Calculated properties

4H-SiC (P6₃mc), Si–Ti defect pair (SiC–TiSi), 4H polytype, charge +1, spin 1/2, on the quasi-cubic site of C and the quasi-cubic site of Si, about C3v symmetry, nucleus: C with 4 Si at 1.97 to 2.00 Å and 1 Ti at 2.16 Å, 4.66 Å from the atom with the most spin
functional: hybrid DFT (HSE06)
¹³C hyperfine tensor eigenvalue with the smallest absolute value: -0.25 MHz
intermediate-magnitude principal value of the ¹³C hyperfine tensor: -0.25 MHz
A(¹³C) principal value (largest in magnitude): 9.03 MHz
core-polarization correction to the ¹³C Fermi-contact hyperfine coupling: -2.38 MHz